Calculated properties

| crystal | symmetry | case | method | remark | result | lab value |
|---|---|---|---|---|---|---|
| Mg2CdTe3 | Cmc21 | - | DFT-r2SCAN | - | one-third of the trace of the high-frequency dielectric tensor 5.595; orientationally averaged refractive index in the long-wavelength limit 2.365 | - |
| MgCu2SiSe4 | Pmn21 | +4.5% shear strain between [010] and [100] | DFT-PBEsol | doubtful | one-third of the trace of the high-frequency dielectric tensor 8.444; orientationally averaged refractive index in the long-wavelength limit 2.906 | - |
| CsScGeBr6 | P312 | at 1 GPa | DFT-PBEsol | - | one-third of the trace of the high-frequency dielectric tensor 3.915; orientationally averaged refractive index in the long-wavelength limit 1.979 | - |
| ScGe2SbSe2S3 | No. 8 | - | DFT-PBEsol | doubtful | one-third of the trace of the high-frequency dielectric tensor 21.66; orientationally averaged refractive index in the long-wavelength limit 4.654 | - |
| BeCd2Se3 | No. 9 | - | DFT-PBEsol | doubtful | one-third of the trace of the high-frequency dielectric tensor 7.283; orientationally averaged refractive index in the long-wavelength limit 2.699 | - |
| K2Sn2Se5S | No. 1 | - | DFT-PBEsol | doubtful | one-third of the trace of the high-frequency dielectric tensor 6.829; orientationally averaged refractive index in the long-wavelength limit 2.613 | - |
| InGaSSe | No. 186 | - | SG4 | doubtful | one-third of the trace of the high-frequency dielectric tensor 7.120; orientationally averaged refractive index in the long-wavelength limit 2.668 | - |
| Rb3ClBr2 | No. 71 | - | DFT-r2SCAN | - | one-third of the trace of the high-frequency dielectric tensor 2.355; orientationally averaged refractive index in the long-wavelength limit 1.535 | - |
| Zr2Pt2GaSb | I-42d | +1.6% uniaxial strain along [110] | DFT-r2SCAN | doubtful | one-third of the trace of the high-frequency dielectric tensor 16.24; orientationally averaged refractive index in the long-wavelength limit 4.030 | - |
| Cd2InPN4 | No. 31 | on the lattice of Mg2InPN4 | r2SCAN+D4 | doubtful | one-third of the trace of the high-frequency dielectric tensor 5.495; orientationally averaged refractive index in the long-wavelength limit 2.344 | - |
| SbP3 | No. 146 | - | r2SCAN+D4 | doubtful | one-third of the trace of the high-frequency dielectric tensor 19.04; orientationally averaged refractive index in the long-wavelength limit 4.364 | - |
| Cs2CaClI3 | No. 71 | - | DFT-PBEsol | - | one-third of the trace of the high-frequency dielectric tensor 3.170; orientationally averaged refractive index in the long-wavelength limit 1.780 | - |
| CaTlSbBr2Cl4 | No. 5 | - | DFT-PBEsol | - | one-third of the trace of the high-frequency dielectric tensor 3.868; orientationally averaged refractive index in the long-wavelength limit 1.967 | - |
| HfZr2PbO8 | No. 121 | - | AK13 | - | one-third of the trace of the high-frequency dielectric tensor 5.364; orientationally averaged refractive index in the long-wavelength limit 2.316; Δn (ne − no) -0.160 | - |
| Zn2Ga3AlO8 | R-3m | +3% biaxial strain in the (0001) plane | r2SCAN+D4 | - | one-third of the trace of the high-frequency dielectric tensor 3.781; orientationally averaged refractive index in the long-wavelength limit 1.944; Δn (ne − no) -0.052 | - |
| HfAuGa | No. 216 | - | DFT-PBEsol | doubtful | one-third of the trace of the high-frequency dielectric tensor 20.72; orientationally averaged refractive index in the long-wavelength limit 4.552 | - |
| LiLa2AuO2Se2 | No. 115 | +1.6% biaxial strain in the (001) plane | DFT-PBEsol | doubtful | one-third of the trace of the high-frequency dielectric tensor 7.951; orientationally averaged refractive index in the long-wavelength limit 2.820 | - |
| RbBaBi | No. 129 | - | DFT-PBEsol | doubtful | one-third of the trace of the high-frequency dielectric tensor 6.587; directionally averaged lattice thermal conductivity κL at 300 K 0.944 W m-1 K-1; 300 K lattice thermal conductivity (LTC) transverse to the c axis 1.036 W m-1 K-1; lattice thermal conductivity parallel to c (300 K) 0.760 W m-1 K-1; directionally averaged lattice thermal conductivity at 300 K without isotope scattering 0.945 W m-1 K-1; orientationally averaged refractive index in the long-wavelength limit 2.566 | - |
| PbAsO2I | No. 63 | - | DFT-r2SCAN | - | one-third of the trace of the high-frequency dielectric tensor 6.023; orientationally averaged refractive index in the long-wavelength limit 2.454 | - |
| Cu2GaScS4 | No. 121 | - | DFT-PBEsol | doubtful | one-third of the trace of the high-frequency dielectric tensor 8.446; orientationally averaged refractive index in the long-wavelength limit 2.906 | - |
| CdTe | No. 160 | - | DFT-r2SCAN | doubtful | one-third of the trace of the high-frequency dielectric tensor 7.412; orientationally averaged refractive index in the long-wavelength limit 2.723 | CdTe (F-43m): refractive index 2.67 (below the gap); CdTe (sphalerite, F-43m): electronic permittivity 7.19 |
| InAl4Sb2P3 | No. 8 | - | DFT-PBEsol | doubtful | one-third of the trace of the high-frequency dielectric tensor 10.62; orientationally averaged refractive index in the long-wavelength limit 3.259 | - |
| Bi6WO12 | No. 148 | - | r2SCAN+D3(BJ) | - | one-third of the trace of the high-frequency dielectric tensor 6.150; orientationally averaged refractive index in the long-wavelength limit 2.480; Δn (ne − no) -0.014 | - |
| Cs4Ca2Te3S | No. 8 | - | DFT-r2SCAN | - | one-third of the trace of the high-frequency dielectric tensor 3.574; orientationally averaged refractive index in the long-wavelength limit 1.890 | - |